Simulation summary

r²SCAN predicts that orthorhombic ordered Zr₀.₅Ti₀.₅TaCo (Cmmm, No. 65) (1 + 1 superlattice) has a mean distance from Ti to its 15 nearest neighbours of 2.960 Å.

GGA-PBEsol predicts that orthorhombic B₂Mn₄TaTi (Amm2, No. 38) (1 + 1 superlattice) has a mean distance from Ti to its 15 nearest neighbours of 2.654 Å.

r²SCAN gives monoclinic NbPt₂Si₂Ti (P2₁/c, No. 14) (2 + 2 superlattice) a mean distance from Ti to its 15 nearest neighbours of 2.956 Å and a mean distance from Nb to its 15 nearest neighbours of 2.970 Å.